Task: estimate the PET-OMAD-S (machine-learned potential) result for TaMo5Pt10 in Immm.
Answer: formation energy from the elements -0.28 eV/atom

Task: estimate the DFT (PBEsol) result for Pt substituting for Ge in Cr3Ge in Pm-3n (1 in 8).
Answer: density of states within about 0.4 eV of the Fermi energy 0.776 states/eV per atom